With v2-sregTM, we obtain for the Fe-Ir-Ga compound FeIr2Ga in Fm-3m (at 6 gigapascals) a N(E) within ~0.2 eV of E_F of 0.683 states/eV per atom, a mean Fermi speed of 2.493 10⁵ m/s, a spin polarization near E_F of -76.87 % and a maximum local spin moment of 3.152 μB.
Calculations on the Ca-Au-Ag-Tl compound Ca3Au2AgTl3 in P-62m with SCAN (remark: doubtful) yield a N(E) within ~0.2 eV of E_F of 0.506 states/eV per atom.
With vdW-DF3-opt1, we obtain for rocksalt gallium monotelluride (uniaxial [110] strain of +0.5%) a N(E) within ~0.2 eV of E_F of 0.407 states/eV per atom and a mean Fermi speed of 11.26 10⁵ m/s.
With r2SCAN, we obtain for the Mn-Ni-Pt-Pd compound Mn2Ni4PtPd in Pmmm ((001) biaxial strain, ε = +2.25%) a N(E) within ~0.2 eV of E_F of 0.560 states/eV per atom, a spin polarization near E_F of -34.13 %, a maximum local spin moment of 3.880 μB, an energy difference ΔE with respect to the unstrained lattice of 8.722 meV atom⁻¹ and a mean in-plane normal stress in the tension-positive convention of 4.601 GPa.